First-principles data

When MoCl5 adsorbed on H/Ru(0001) (θ = 1 ML, fcc hollows) (1.01 nm² surface unit cell) is calculated with RPBE//r2SCAN+rVV10 (remark: not checked against measurements; crowded by its periodic images; the adsorbed molecule is an ion), the energy of molecular adsorption, with negative values meaning bound is 0.26 eV.
When tetraisopropoxohafnium adsorbed on a full inhibitor layer of aniline (bound by aniline → C6H6N* + ½ H2; 2.0 per nm²), less one molecule per cell, on bare (110) face of tungsten (1.48 nm² surface unit cell) is calculated with rev-vdW-DF2//r2SCAN+rVV10 (remark: not checked against measurements), the energy of molecular adsorption, with negative values meaning bound is -2.77 eV.
We ran HSE06-D3(BJ)//r2SCAN+rVV10 on RuO4 adsorbed on a full inhibitor layer of (dimethylamino)trimethylsilane (bound by SiMe3(NMe2) + H* → SiC3H9* + C2H7N; 0.7 per nm²) on methyl-terminated amorphous SiO₂ with residual OH (2.8 Si-CH₃ and 1.4 OH per nm²), a model of SiOCH (1.45 nm² surface unit cell) (remark: not checked against measurements; one patch of a glass that a learned potential made; the slab may have a lower form) and found that its energy of molecular adsorption, with negative values meaning bound is -0.69 eV.
We ran HSE06-D3(BJ)//r2SCAN+rVV10 on (ethylcyclopentadienyl)(pyrrolyl)ruthenium adsorbed on amorphous WO3 with 4.1 OH per nm² (a model of tungsten's native oxide) (1.46 nm² cell) (remark: not checked against measurements; one patch of a glass that a learned potential made) and found that its energy of molecular adsorption, with negative values meaning bound is -1.60 eV.
When HfCl4 adsorbed on a full inhibitor layer of (dimethylamino)trimethylsilane (bound by SiMe3(NMe2) + H* → SiC3H9* + C2H7N; 2.5 per nm²) on amorphous HfO₂ with 6.7×10¹⁴ OH/cm² (1.19 nm² surface unit cell) is calculated with ωB97M-V//r2SCAN+rVV10 (remark: not checked against measurements; one patch of a glass that a learned potential made), the energy of molecular adsorption, with negative values meaning bound is -1.58 eV.
When Mo(C6H6)2 adsorbed on a full inhibitor layer of bis(dimethylamino)dimethylsilane (bound by SiMe2(NMe2)2 → SiC6H17N2* + ½ H2; 2.0 per nm²) on bare (110) face of molybdenum (1.54 nm² surface unit cell) is calculated with rev-vdW-DF2//r2SCAN+rVV10 (remark: not checked against measurements; a structure isn't fully relaxed), the energy of molecular adsorption, with negative values meaning bound is -0.58 eV.
When MoF6 adsorbed on bare (111) face of copper (0.88 nm² surface unit cell) is calculated with rev-vdW-DF2//r2SCAN+rVV10 (remark: this method missed its lab check on desorption), the energy of molecular adsorption, with negative values meaning bound is -0.82 eV.
When bis(acetylacetonato)dioxomolybdenum adsorbed on amorphous TiO₂ with 4.1×10¹⁴ OH/cm² (1.46 nm² surface unit cell) is calculated with HSE06-D3(BJ)//r2SCAN+rVV10 (remark: not checked against measurements; a lower, reacted state exists; one patch of a glass that a learned potential made), the energy of molecular adsorption, with negative values meaning bound is -1.94 eV.